Computed values

- Co2Ta5O14 (space group P42/mnm): r2SCAN bulk elastic modulus 207 GPa
- BiZnReO7 (space group P-3): r2SCAN+rVV10 bulk elastic modulus 53 GPa
- CuGaTeSe (space group I212121): r2SCAN+rVV10 bulk elastic modulus 64 GPa
- (CO2)2(SO3) (space group C2): r2SCAN+rVV10 bulk elastic modulus 11 GPa
- Zr5Zn4 (space group Im-3m): r2SCAN bulk elastic modulus 107 GPa
- Ti4Ir2N3 (space group P-3m1): r2SCAN bulk elastic modulus 272 GPa
- CuAu2Al2 (space group P-3m1): LDA bulk elastic modulus 129 GPa
- HgBeF4 (space group I41/amd): r2SCAN bulk elastic modulus 82 GPa